First-principles data

DFT-r2SCAN predicts that LiNbO3-type GaFeO3 in R3c, no. 161 (remark: not the ground state) has a ρ of 5.779 g/cm^3, a mean nearest-neighbor separation of 1.941 angstrom, a lattice parameter a of 5.042 angstrom, a unit-cell parameter c of 13.59 angstrom and a mean Ga-site bond distance (CN = 6) of 2.003 angstrom. Measurements on GaFeO3 (Pna21) find a density of 5330 kg/m³. DFT-PBEsol predicts that cubic Tl2MgZnH6 in Fm-3m, no. 225 (+0.8% biaxial strain in the (110) plane) has a ρ of 6.946 g/cm^3, a mean nearest-neighbor separation of 2.056 angstrom, a distance from thallium to the closest atom in its first coordination shell of 2.752 angstrom, a maximum distance from Tl to its first-shell neighbors of 2.787 angstrom and a lattice strain Δd/d0 of the (110) planes of -0.441 %. DFT-PBEsol predicts that cubic Ir3Pt in Pm-3m, no. 221 has a ρ of 22.43 g/cm^3, a mean nearest-neighbor separation of 2.723 angstrom, a lattice parameter a of 3.851 angstrom and a mean Ir-site bond distance (CN = 12) of 2.723 angstrom. DFT-r2SCAN gives tetragonal Ba2ZrSnO6 in P4/mmm, no. 123 a ρ of 6.649 g/cm^3, a mean nearest-neighbor separation of 2.250 angstrom, a lattice parameter a of 5.884 angstrom, a unit-cell parameter c of 4.189 angstrom and a mean Zr-site bond distance (CN = 6) of 2.094 angstrom. DFT-PBEsol predicts that rhombohedral ordered Mg0.5Cd0.5S in R-3m, no. 166 has a ρ of 4.476 g/cm^3, a mean nearest-neighbor separation of 2.631 angstrom, a lattice parameter a of 3.751 angstrom, a unit-cell parameter c of 18.34 angstrom and a mean Mg-site bond distance (CN = 6) of 2.610 angstrom. DFT-PBE predicts that Nb3Sn in Pm-3m has a ρ of 8.774 g/cm^3, a mean nearest-neighbor separation of 2.985 angstrom, a lattice parameter a of 4.221 angstrom and a mean Nb-site bond distance (CN = 12) of 2.985 angstrom. When Nb3Sn (Pm-3n) is measured, the density is 8.92 g/cm³. DFT-PBE predicts that tetragonal WCu in P4/mmm, no. 123 has a ρ of 14.56 g/cm^3, a mean nearest-neighbor separation of 2.645 angstrom, a lattice parameter a of 2.645 angstrom, a unit-cell parameter c of 4.032 angstrom and a mean Cu-site bond distance (CN = 14) of 2.861 angstrom. DFT-PBEsol gives B1 calcium telluride a ρ of 4.487 g/cm^3, a mean nearest-neighbor separation of 3.142 angstrom, a lattice parameter a of 6.285 angstrom and a mean Ca-site bond distance (CN = 6) of 3.142 angstrom. Experimentally, it has a density of 4.33 g/cm³ (B1) and a = 6.345 Å (rocksalt).